Simulation summary

stibioclaudetite (SbAsO3) in P2_1/c
functional: r2SCAN+D4
electron band mass: 1.05 m_0

orthorhombic ZnBe2Br6 in Pmm2
functional: r2SCAN+rVV10
ΔH_f: -1.08 eV/atom

orthorhombic Ag5VS4Cl2 in Amm2
functional: r2SCAN+rVV10
m*_DOS,e: 0.76 m_0
effective electron mass m_n* in the direction of lowest mass: 0.25 m_0
heaviest principal electron mass: 2.95 m_0
vertical energy gap from the conduction band edge to the next band up: 0.62 eV
density of states effective mass of holes m_dh: 1.38 m_0
effective hole mass m_h* along the direction of smallest mass: 0.30 m_0

PdBrF in P21
functional: rev-vdW-DF2
ΔH_f: -0.76 eV/atom

orthorhombic Rb2PdH3 in Immm
functional: r2SCAN+rVV10
net spin moment: 0.00 μB per atom

hexagonal TaC in P6_3/mmc
functional: DFT-PBEsol
electron-phonon-coupling-weighted log-average phonon energy: 29.4 meV
product λ⟨ω²⟩ of EPC constant and mean square phonon frequency: 649 meV²

trigonal Ta2AlC in P-3m1
functional: DFT-r2SCAN
volume per atom: 14.5 Å^3/atom

LiBiCl4 in P-1
functional: r2SCAN+rVV10
frequency of the lowest Γ-point optical mode: 35 cm-1
highest zone-centre phonon wavenumber with the longitudinal-optical (LO) correction: 318 cm-1
average frequency of the IR-active modes: 69 cm-1

tetragonal ZrZnGa2 in P4_2/mmc
functional: DFT-r2SCAN
ρ: 7.45 g/cm³
cohesion energy: 3.74 eV/atom
electronic density of states at the Fermi level N(E_F): 0.234 per eV per atom

orthorhombic TlIn3Br4 in Amm2
functional: r2SCAN, averaged at 300 K
mean hole effective mass m_h*: 0.37 m_0

tetragonal Pd3In in P4/mmm
functional: DFT (LDA)
ρ: 11.87 g/cm³
electronic density of states at the Fermi level N(E_F): 0.41 per eV per atom

orthorhombic PbSnCl2F2 in Pmn2_1
functional: r2SCAN+rVV10
net spin moment: 0.00 μB per atom

Co2UO6 in P-31m
functional: DFT-HSE06
calculated E_g^dir: 2.50 eV

tetragonal K2Zn(CO3)2 in P-4
functional: DFT-r2SCAN
volume per atom: 18.3 Å^3/atom

cubic CaY3Pd4 in Im-3m, wavelength: 633, thickness: 10
functional: PBEsol, for the best-conducting or the mean polarisation
remark: above a zero of ε1 at 2.85 eV that is too damped to count
lowest plasmon energy ħω_p (highest-conductivity or averaged polarization): 10.79 eV

Sr3Ge2N2 in P21/m
functional: r2SCAN+rVV10
ΔH_f: -0.85 eV/atom

monoclinic Al2GeI8 in C2/m
functional: DFT-r2SCAN
electron band mass: 0.78 m_0

hexagonal Ti3W2Ga3H in P6_3/mcm
functional: DFT-PBE
calculated E_g: 0.00 eV

rock-salt NdP
functional: DFT-r2SCAN
ΔH_f: -1.79 eV/atom

orthorhombic AuSiAs in Pca2_1
functional: DFT-r2SCAN
net spin moment: 0.00 μB per atom

cubic ZrNb7 in Im-3m
functional: DFT-r2SCAN
net spin moment: 0.00 μB per atom

rhombohedral LuBi3O6 in R3
functional: r2SCAN+D4
ρ: 9.67 g/cm³
energy relative to the most stable decomposition products: 69 meV atom⁻¹

Mn2Co2C in P4/mmm
functional: DFT-PBE
largest atomic magnetic moment: 3.59 μ_B
μ_0M_s: 0.55 T
absolute DOS spin polarization at E_F: 9 %
energy of the lowest non-ferromagnetic order relative to the ferromagnetic state: -140 meV per magnetic atom

Ce2ON2 in P-3m1
functional: DFT-r2SCAN
direction-averaged phonon thermal conductivity of the isotopically pure crystal at room temperature from the Boltzmann transport equation with r2SCAN: 4.64 W m-1 K-1
four-phonon contribution to the total scattering rate of heat-carrying phonons at room temperature (BTE, r2SCAN): 17 %

tetragonal Ti2Ag2Al in I4/mmm
functional: DFT-r2SCAN
ΔH_f: -0.08 eV/atom

half-Heusler MgPtSn
functional: r2SCAN+rVV10, from the optical spectrum
intraband plasma frequency: 7.42 eV

tetragonal KCdF3 in P4/mbm, gap: HSE06, wavelength: 589, thickness: 500
functional: DFT-r2SCAN
calculated Kane energy at the minimum direct band gap: 0.00 eV

rhombohedral Sr7Ag2Al12O24 in R3m
functional: DFT-HSE06
calculated E_g: 2.67 eV

tetragonal Ti2TcH2 in I4/mmm
functional: DFT-r2SCAN
ρ: 6.35 g/cm³
energy relative to the most stable decomposition products: 19 meV atom⁻¹
electronic density of states at the Fermi level N(E_F): 0.27 per eV per atom

orthorhombic Pb2IBr2Cl in Pmn2_1
functional: r2SCAN+rVV10
net spin moment: 0.00 μB per atom

trigonal KLiSiF6 in P312
functional: DFT-r2SCAN
remark: without LO-TO splitting
maximum zone-center phonon frequency (no LO-TO splitting): 749 cm-1

Hf3CN2 in Immm
functional: DFT-PBEsol
ΔH_f: -1.64 eV/atom